Computed values

Formula; Space group; Case; Method; Result
GaGd2Ni2; Immm, no. 71; -; r2SCAN; bulk modulus B0 92 GPa
Ca2Hf5O12; P1, no. 1; nonmagnetic calculation; PBE; formation energy per atom -3.4 eV atom⁻¹
BaNdO6Ti2; P4/mmm, no. 123; -; PBE; V/N 13 Å^3/atom
Ir3Mo; Pm-3m, no. 221; -; PBE; formation energy per atom -0.3 eV atom⁻¹
RuTeTi; F-43m, no. 216; -; r2SCAN; "G 59 GPa; Young's modulus E 159 GPa"
CClLuN2; Cmmm, no. 65; -; PBE; total magnetic moment per atom 0.0 μB/atom
GeMgZr; I4/mmm, no. 139; -; PBE; V/N 19 Å^3/atom
Ag4GdLi5; C2/m, no. 12; -; r2SCAN; "volumetric mass density 5.72 g/cc; energy relative to the most stable decomposition products 30 meV atom⁻¹; cohesive energy Ec 2.48 eV atom⁻¹; D(EF) 0.38 per eV per atom"
K2CoAs2; Amm2; -; r2SCAN; "volumetric mass density 3.59 g/cc; energy relative to the most stable decomposition products 68 meV atom⁻¹; cohesive energy Ec 2.84 eV atom⁻¹"
CsF7Ti2; P4/mmm, no. 123; -; r2SCAN; computed band gap Eg 0.0 eV
BFe3Mn; Amm2, no. 38; -; r2SCAN; "volumetric mass density 7.41 g/cc; energy relative to the most stable decomposition products 56 meV atom⁻¹; cohesive energy Ec 4.81 eV atom⁻¹; D(EF) 0.48 per eV per atom"
PdS2V; P63/mmc, no. 194; -; r2SCAN; "volumetric mass density 5.78 g/cc; energy relative to the most stable decomposition products 77 meV atom⁻¹; cohesive energy Ec 4.50 eV atom⁻¹; D(EF) 0.51 per eV per atom"